1. ScPt5Ga in P4/mmm: r2SCAN (ρλ)_max (worst transport axis) 17.5 ×10⁻¹⁶ Ω m²
2. Cr7Se8 in C2/m, no. 12: r2SCAN (ρλ)_max (worst transport axis) 52.1 ×10⁻¹⁶ Ω m², transport spin polarization 100 %